Calculated properties

With r2SCAN on HSE06 geometries, we obtain for N on As's site next to a vacancy of Ga in zinc-blende GaAs (space group F-43m) (charge -2, spin 1/2, about C1 symmetry, nucleus: Ga with 4 As at 2.44 to 2.47 Å, 2.44 Å from the atom with the most spin) a N↑ − N↓ in the atom's Voronoi cell of 0.007 electrons.

Calculations on the reaction Si(CH3)(N(C(CH3)(NCH3))(CH3))* → SiN(C(CH3)(NCH3))(CH3)* + CH3* on Co(0001) with r2SCAN+rVV10//rev-vdW-DF2 (remark: the same calculation in rev-vdW-DF2 missed its lab check) yield a barrier height from the adsorbed reactant to the transition state of 1.26 eV.